interstitial H in amorphous In-Ga-Zn oxide (In:Ga:Zn = 5:1:6), Fermi level at the conduction band minimum, against ½H2 | DD-PBE0 (remark: a learned potential made the glass; the activation energy is too high, to judge by measurements) | standard deviation over samples of the lowest formation energy plus long-range migration barrier (charge +1) 0.09 eV